{"compound": "the reactant complex of the gas-phase protolysis PtClF(CO)2 + HF → PtF2(CO)2 + HCl", "system": "singlet", "method": "r2SCAN-D4//ωB97X-D3(BJ)", "remark": "not checked against measurements", "H − H(separated reactants) at 298 K [kJ/mol]": -42.0}